peroxo species hosting self-trapped holes (charge state +2) in amorphous In-Ga-Zn-O (cation composition 1:1:2), localized within a few Å of an O site at the valence band maximum, originally coordinated by two Zn (1.82, 1.91 Å) and one In (2.14 Å), Fermi level at the CBM, referenced to the pristine film by r²SCAN (remark: a learned potential made the glass; not checked against measurements, and a related check on crystals missed; one site in one model; the holes would rather be in the valence band) -> formation energy (charge +2) 3.15 eV
α-AlF3(11-20) surface, reaction AlH2* + F* + H2(g) → AlH3* + HF(g) at a top Al atom (originally bonded to 5 F), cell area 1.39 nm² by rev-vdW-DF2//r²SCAN+rVV10 (remark: not checked against measurements; a state may be metastable) -> reaction energy of the ligand's uptake 2.14 eV
Co(CH2CHCH2)(CO) on Co/Si-terminated CoSi2(110) by rev-vdW-DF2 -> shortest bond from adsorbate Co to surface Si 2.19 Å, shortest bond from adsorbate Co to surface Co 2.47 Å, shortest bond from adsorbate C to surface Co 2.26 Å, shortest bond from adsorbate C to surface Si 2.02 Å, longest Co-C bond length within the adsorbate 2.12 Å, longest C-C bond length within the adsorbate 1.52 Å
Cl_O in amorphous In-Ga-Zn-O (In:Ga:Zn = 10:1:1), oxygen position formerly bound to one gallium (1.84 Å) and two indium atoms (2.04, 2.14 Å) by DD-PBE0 (remark: a learned potential made the glass; not checked against measurements; one site in one model; includes a lasting rearrangement of the glass) -> reaction energy of filling the O vacancy (negative if favourable) (from ½Cl2, charge 0 when empty and +1 when filled, Fermi level at the conduction band minimum) -1.34 eV, reaction energy of filling the O vacancy (negative if favourable) (from ½Cl2, charge +2 when empty and +1 when filled, Fermi level at the conduction band minimum) -1.84 eV